Computed values

formula & space group & system & functional & remark & result \\
\hline
In$_{3}$CrF$_{6}$ & Fm$\bar{3}$m, No. 225 & - & r²SCAN + SOC & - & MAE/V -0.014 MJ/m³; magnetocrystalline anisotropy (MCA) -0.016 meV per magnetic atom \\
BiOI on GaGeTe & - & - & r²SCAN+rVV10 & - & dipole-induced potential step at the interface -0.015 eV \\
La$_{2}$Ni$_{4}$IrGe$_{3}$ & P$\bar{4}$m2, No. 115 & - & DFT-r2SCAN & - & La quadrupolar asymmetry parameter η$_{Q}$ 0.38; principal EFG component V$_{zz}$ at the Ir site 1.87 ×10²¹ V/m²; Ir quadrupolar asymmetry parameter η$_{Q}$ 0.00 \\
Sc$_{8}$PtIn$_{3}$ & P6$_{3}$mc, No. 186 & - & DFT-r2SCAN & - & principal EFG component V$_{zz}$ at the Pt site 14.8 ×10²¹ V/m²; Pt quadrupolar asymmetry parameter η$_{Q}$ 0.00 \\
ScInSe$_{2}$ & R$\bar{3}$m, No. 166 & - & r²SCAN + SOC & The undoped crystal's own electrons and holes change the coefficient by 10 μV/K or more up to 10¹⁹ per cm³ at 600 K and up to 10¹⁹ at 900 K, and the second set's often at heavier doping and lower temperature too. Those values hang on the gap, and on giving electrons and holes the same relaxation time. r2SCAN usually makes a gap too narrow. HSE06 gives these bands a gap of 0.45 eV & Seebeck coefficient along a at zero doping and T = 300 K 4 μV/K \\
YBiO$_{3}$ & R3c, No. 161 & Pb at the Bi position, in the growth limit that most favours this defect & r²SCAN with HSE06 band edges & further charges may be stable & formation energy with the Fermi level at midgap -0.24 eV \\
Ti2O(PO4)2 & P-1 & Nb on Ti's site, site 2i at 0.28 0.77 0.15 & r²SCAN with HSE06 band edges & further charges may be stable & (1+/0) level's depth below the conduction band minimum 0.75 eV \\
Na4SrHg3F12 & Im-3 & - & DFT-r2SCAN & - & Hg quadrupolar asymmetry parameter η$_{Q}$ 0.22; magnitude of C$_{Q}$(Hg) 516 MHz; highest ν$_{NQR}$(Hg) 260 MHz \\
Na$_{2}$NiO$_{2}$ & Cmc2$_{1}$, No. 36 & - & r²SCAN and r²SCAN+U & signs depend on the cell's orientation & electronic contribution to the electro-optic coefficient r33 -0.54 pm/V; electronic contribution to the electro-optic coefficient r42 0.03 pm/V; electronic contribution to the electro-optic coefficient r23 0.03 pm/V \\
Ni$_{2}$IrPd & P4/mmm, No. 123 & Ir-193 Mossbauer data & DFT-r2SCAN & - & QS(Ir) 1.10 mm/s; principal EFG component V$_{zz}$ at the Ir site 7.12 ×10²¹ V/m²; Ir quadrupolar asymmetry parameter η$_{Q}$ 0.00 \\
ZrVAl & Imma & - & r²SCAN + SOC & - & μ$_{orb}$ of Zr (spins ∥ b) -0.011 μ_B; orbital moment per Zr atom (M ∥ c) -0.009 μ_B \\
YP$_{3}$O$_{9}$ & C222$_{1}$, No. 20 & - & DFT-r2SCAN & - & r.m.s. amplitude of vibration of yttrium parallel to the a axis at 298 K 0.072 Å; u$_{rms}$(Y) along b at 298 K 0.070 Å; √⟨u_c²⟩ of Y at 298 K 0.077 Å; r.m.s. amplitude of vibration of phosphorus parallel to the a axis at 298 K 0.071 Å; u$_{rms}$(P) along b at 298 K 0.074 Å; √⟨u_c²⟩ of P at 298 K 0.082 Å \\
hexagonal GaS & - & - & r²SCAN + SOC & - & 900 K conductivity-to-relaxation-time ratio (undoped) 8.9e-05 ×10¹⁸ per Ω m s \\
Ni6Si2B & P-62m & - & DFT-r2SCAN & - & lowest volume plasmon energy E$_{p}$ 16.76 eV; hyperbolic spectral bandwidth Δ(ħω) 0.00 eV \\
Hf3O3N2 & Cmcm & Al on Hf's site, site 4c at 0 0.19 0.25, in the growth that favours it most & r²SCAN with HSE06 band edges & further charges may be stable & E$_{f}$(q = 0, E$_{F}$ = E$_{VBM}$) 3.56 eV; E$_{f}$(q = -1, E$_{F}$ = E$_{VBM}$) 4.19 eV \\
Ba2IrGa3 & P63/mmc & 193Ir Mössbauer spectrum & DFT-r2SCAN & - & QS(Ir) -2.34 mm/s; principal EFG component V$_{zz}$ at the Ir site -15.2 ×10²¹ V/m²; Ir quadrupolar asymmetry parameter η$_{Q}$ 0.00 \\
gamma-Mg$_{2}$SiO$_{4}$ & - & O vacancy & r²SCAN with HSE06 band edges & - & (2+/1+) level relative to the valence band maximum 2.99 eV; (2+/1+) level's depth below the conduction band minimum 3.99 eV \\
Ge$_{3}$Te$_{2}$Se & P3m1, No. 156 & - & r²SCAN+rVV10 & - & single-axis rms displacement u$_{rms}$ (Ge, 0 K) 0.049 Å; single-axis rms displacement u$_{rms}$ (Te, 0 K) 0.039 Å; single-axis rms displacement u$_{rms}$ (Se, 0 K) 0.046 Å \\
Bi$_{3}$TaO$_{7}$ & P$\bar{1}$, No. 2 & interstitial Ta, in the growth limit that most favours this defect & r²SCAN with HSE06 band edges & further charges may be stable & E$_{f}$(q = +4, E$_{F}$ = E$_{VBM}$) -3.57 eV; E$_{f}$(q = +3, E$_{F}$ = E$_{VBM}$) -1.44 eV; E$_{f}$(q = +2, E$_{F}$ = E$_{VBM}$) 1.64 eV \\
rhombohedral perovskite LaAlO$_{3}$ & - & N-Si pair (N$_{O}$–Si$_{Al}$) & DFT-HSE06 & shallow levels aren't counted & lowest stable charge state 0 e \\
NiRh2Pt6 & C2/m & - & r²SCAN + SOC & - & MAE/V 2.10 MJ/m³; magnetocrystalline anisotropy (MCA) 0.57 meV per magnetic atom; magnetic anisotropy field H$_{K}$ 13 T; κ (magnetic hardness) 3.98; upper bound on (BH)_max 33 kJ/m³ \\
LaMg$_{8}$Ag$_{4}$ & I4/mmm, No. 139 & - & DFT-r2SCAN & - & number of interstitial electrons per formula unit 0.30 \\
YPtSn$_{2}$ & P4/nmm, No. 129 & - & DFT-r2SCAN & - & principal EFG component V$_{zz}$ at the Pt site -2.47 ×10²¹ V/m²; Pt quadrupolar asymmetry parameter η$_{Q}$ 0.00 \\
Ba8PtAg2Au & P2/m & - & DFT-r2SCAN & - & magnitude of C$_{Q}$(Au) 45.9 MHz; highest ν$_{NQR}$(Au) 26.0 MHz \\
Zr$_{2}$Co$_{2}$Sn & Cmmm, No. 65 & - & r²SCAN + SOC & - & MAE/V 0.36 MJ/m³; magnetocrystalline anisotropy (MCA) 0.10 meV per magnetic atom \\
BaAs$_{2}$O$_{6}$ & C2/c, No. 15 & W at the As position, at (0, 0.69, 0.25), Wyckoff 4e, for the growth condition that minimizes the defect's E$_{f}$ & r²SCAN with HSE06 band edges & - & formation energy with the Fermi level at midgap 0.84 eV \\
MgIn12Bi3 & P4/mmm & - & DFT-r2SCAN & - & formation energy relative to the convex hull 95 meV per atom \\
LaTa$_{3}$O$_{9}$ & Pnma, No. 62 & antisite Ta on the La sublattice, in the growth limit that most favours this defect & r²SCAN with HSE06 band edges & further charges may be stable & E$_{f}$(q = +1, E$_{F}$ = E$_{VBM}$) -1.12 eV \\
CuAuSe3S & P21/m & - & DFT-r2SCAN & - & principal EFG component V$_{zz}$ at the Au site 22.6 ×10²¹ V/m²; Au quadrupolar asymmetry parameter η$_{Q}$ 0.10 \\
Ti$_{4}$Pd$_{4}$Zn & I4/mmm, No. 139 & - & DFT-r2SCAN & - & number of interstitial electrons per formula unit 0.21 \\
ordered AlSb$_{0.75}$As$_{0.25}$ & P$\bar{4}$3m, No. 215 & Al vacancy, in the growth limit that most favours this defect & r²SCAN+rVV10 with HSE06 band edges & - & E$_{f}$(q = +1, E$_{F}$ = E$_{VBM}$) 2.62 eV; E$_{f}$(q = -1, E$_{F}$ = E$_{VBM}$) 3.00 eV; E$_{f}$(q = -2, E$_{F}$ = E$_{VBM}$) 3.82 eV; E$_{f}$(q = -3, E$_{F}$ = E$_{VBM}$) 5.08 eV \\
PtSi3P2 & P1 & - & r²SCAN + SOC & The undoped crystal's own electrons and holes change the coefficient by 10 μV/K or more up to 10¹⁹ per cm³ at 900 K, and the second set's often at heavier doping and lower temperature too. Those values hang on the gap, and on giving electrons and holes the same relaxation time. r2SCAN usually makes a gap too narrow. HSE06 gives these bands a gap of 1.00 eV & intrinsic S at room temperature -241 μV/K \\